Compound & Symmetry & Case & Method & Remark & Result \\
\hline
orthorhombic Ni5PdFe2 & Pbam, orthorhombic & - & r2SCAN & - & density of states within about 0.4 eV of the Fermi level 0.654 states/eV per atom; spin polarisation near the Fermi level -58.63 %; largest spin moment on one atom 3.221 μB \\
triclinic BaI4 & P-1, triclinic & - & SevenNet-l3i5 (machine-learned potential) & - & energy of formation -1.24 eV/atom \\
tetragonal Sn5GaFe8Ge2 & I4/mmm, tetragonal & - & MACE-MPA-0 (machine-learned potential) & - & shear modulus (Hill average) 17.84 GPa; Young's modulus (Hill average) 48.97 GPa; highest zone-centre vibration of the computed cell 194.2 cm⁻¹; energy of mixing from Fe4Ga3Ge and Fe4Sn3Ge in the P4/mmm structure 7.368 meV/atom; Poisson's ratio (Hill average) 0.372; longitudinal speed of sound in a polycrystal 3.154 km/s \\
RbK2SbBr6 & R3 & Se substituting for Br (site 2 of 2), 1 in 18 & r2SCAN+D3(BJ)-ATM & doubtful: it includes the strain energy of another functional's geometry & substitution energy 2.46 eV \\
tetragonal GaFe5V4 & P4/mmm, tetragonal & - & PBEsol+DMFT & - & largest lasting moment of a d shell in the paramagnet 0.757 μB; largest instantaneous moment of a d shell 1.871 μB; mass enhancement of the quasiparticles 1.792 \\
Zr2PdAu & P4/mmm & neutral Au-on-Pd antisite, 32-atom cell, from the pure elements & r2SCAN & - & defect formation energy 0.17 eV \\
monoclinic Al2La8Sb2SeS3 & C2/m, monoclinic & - & vdW-DF2 & doubtful: it includes the strain energy of another functional's geometry & energy of mixing from La4AlSbSe2 and La4AlSbS2 in the P2/m structure 0.082 meV/atom \\
cubic AgAuYCa & F-43m, cubic & - & PET-OMat-S (machine-learned potential) & - & shear modulus (Hill average) 22.62 GPa; Young's modulus (Hill average) 60.02 GPa; elastic constant C11 78.88 GPa; elastic constant C12 47.20 GPa; elastic constant C44 28.72 GPa; Poisson's ratio (Hill average) 0.327 \\
monoclinic Al3Ag5 & C2/m, monoclinic & neutral point defect V_{Ag} (site 1 of 3), 24-atom cell & PBEsol & - & density of states within about 0.4 eV of the Fermi level 0.262 states/eV per atom \\
SnSiGe2 & Pmc21 & neutral Si-on-Sn antisite (site 2 of 2), 32-atom cell & r2SCAN50 & - & calculated widest gap near the Fermi level 2.389 eV; calculated gap between filled and empty levels 2.389 eV \\
monoclinic Rh8CaSr3 & Cm, monoclinic & - & PBEsol & doubtful: the average over energy may be far from the value at the Fermi level itself, and can even change the other way & density of states within about 0.4 eV of the Fermi level 1.169 states/eV per atom \\
orthorhombic ruthenium monoboride & Immm, orthorhombic & - & PBEsol & - & energy of formation -0.34 eV/atom \\
trigonal Al3NiRu2U3 & P31m, trigonal & neutral point defect H_{i}, 27-atom cell, from the pure elements & r2SCAN & doubtful: it includes the strain energy of another functional's geometry & defect formation energy -0.15 eV \\
tetragonal Zn2CuTa(110) slab & P4mm, tetragonal & 5.9 Å film & r2SCAN & - & density of states within about 0.2 eV of the Fermi level 0.424 states/eV per atom \\
monoclinic Ga2Se5 & C2/m, monoclinic & - & PET-MAD-S 1.6+D3(BJ) (machine-learned potential) & - & lowest optical phonon at the zone centre (negative if imaginary) -67.83 cm⁻¹ \\
ZnRhRuTi & - & (110)-cut slab, about 8 Å thick & optB86b-vdW & - & density of states within about 0.2 eV of the Fermi level 0.637 states/eV per atom \\
D024 Pt3Ti & P63/mmc, hexagonal & point defect Ga_{Pt} (site 1 of 2), 1 in 24 & r2SCAN & - & lattice constant a 5.544 Å; lattice constant c 9.072 Å; mean distance from the doped site to its 12 nearest neighbours 2.766 Å; change in volume per atom 0.008 % \\
monoclinic Zr5Hf3C2N2 & C2, monoclinic & - & PBEsol & - & density of states within about 0.4 eV of the Fermi level 0.549 states/eV per atom; energy of mixing from Zr4CN and Hf4CN in the I-4m2 structure -2.113 meV/atom \\
tetragonal Pd6ZrSc & P4/mmm, tetragonal & point defect Hf_{Zr}, 1 in 4 & OFR2 & - & substitution energy -0.19 eV \\
trigonal Al5InP3As3 & P3m1, trigonal & - & BEEF-vdW & - & density of states within about 0.4 eV of the Fermi level 0.247 states/eV per atom \\
tetragonal AlMnSi(110) slab & I4mm, tetragonal & 4.2 Å film & vdW-DF-C09 & - & net moment 0.66 μB/atom \\
tetragonal Ga3PtLa(100) slab & I4mm, tetragonal & 4.3 Å film & r2SCAN & - & mean distance to the nearest neighbour 2.645 Å; distance between the film's outermost nuclei 2.799 Å; shortest distance between two atoms 2.526 Å \\
Ta2Pt9Ag & P4/mmm & neutral Pt vacancy (site 2 of 4), 24-atom cell, from the pure elements & r2SCAN-L & doubtful: it includes the strain energy of another functional's geometry & defect formation energy 1.66 eV \\
triclinic Si7C4Ge3 & P1, triclinic & - & MS1 & - & density of states within about 0.4 eV of the Fermi level 0.081 states/eV per atom \\